1. amorphous InGaZnO4 with a low mass density of 5.24 g cm⁻³, O atom (bonded to 1 In, 1 Ga and 1 Zn at 1.82 to 2.17 Å), defect-free quenched configuration #3: r²SCAN with semicore states (remark: such values missed their lab check; a learned potential made the glass) oxygen-17 quadrupolar coupling C_Q 4.28 MHz